Computed values

When an O atom (bonded to 1 Ga and 2 Zn; to 2 Ga and 2 Zn without the defect; 3.09 Å from the defect) at interstitial H (charge -1; as a hydroxyl; nearest metals Zn at 2.4 Å, Zn at 2.4 Å, Zn at 2.5 Å, Zn at 2.6 Å and Ga at 2.7 Å) in amorphous oxide of Ga and Zn in the atomic ratio 1:1 is calculated with r²SCAN (remark: not checked against measurements; a learned potential made the glass; metals trap two of the electrons; includes a lasting rearrangement of the glass; without the cell's charged background, about 0.2 eV higher per unit of positive charge; with the core hole its sign may differ), the O 1s binding energy shift without final-state effects, relative to the O average in the defect-free film is -0.71 eV and the change in the atom's initial-state O 1s binding energy on introducing the defect is -1.14 eV.
We ran r²SCAN on an O atom (bonded to 4 Zn; 3.38 Å from the defect) at interstitial H (charge -1; as a hydroxyl; nearest metals Zn at 2.2 Å, Zn at 2.3 Å, Zn at 2.4 Å, Zn at 2.4 Å and Zn at 2.5 Å) in amorphous oxide of In and Zn in the atomic ratio 1:5 (remark: not checked against measurements; a learned potential made the glass; metals trap two of the electrons, and in HSE06 such forms are almost never as stable as charge +1; includes a lasting rearrangement of the glass; without the cell's charged background, about 0.2 eV higher per unit of positive charge; with the core hole its sign may differ) and found that its O 1s binding energy shift without final-state effects, relative to the O average in the defect-free film is -0.29 eV and its change in the atom's initial-state O 1s binding energy on introducing the defect is -0.45 eV.
When an O atom (bonded to 1 In and 3 Zn; 3.80 Å from the defect) at interstitial H (charge +1; as a hydroxyl; nearest metals Zn at 2.4 Å, Zn at 2.5 Å, Zn at 2.6 Å, In at 2.7 Å and Zn at 3.0 Å) in amorphous oxide of In and Zn in the atomic ratio 1:2 is calculated with r²SCAN (remark: not checked against measurements; a learned potential made the glass; without the cell's charged background, about 0.2 eV higher per unit of positive charge; with the core hole its sign may differ), the O 1s binding energy shift without final-state effects, relative to the O average in the defect-free film is 0.44 eV and the change in the atom's initial-state O 1s binding energy on introducing the defect is 0.02 eV.
We ran r²SCAN on an O atom (bonded to 1 Ga and 3 Zn; 3.25 Å from the defect) at interstitial H (charge +1; as a hydroxyl; nearest metals Zn at 2.2 Å, Ga at 2.5 Å, Zn at 2.5 Å, Zn at 2.9 Å and Ga at 3.0 Å) in amorphous oxide of Ga and Zn in the atomic ratio 1:2 (remark: not checked against measurements; a learned potential made the glass; without the cell's charged background, about 0.2 eV higher per unit of positive charge; with the core hole its sign may differ) and found that its O 1s binding energy shift without final-state effects, relative to the O average in the defect-free film is 0.19 eV and its change in the atom's initial-state O 1s binding energy on introducing the defect is 0.56 eV.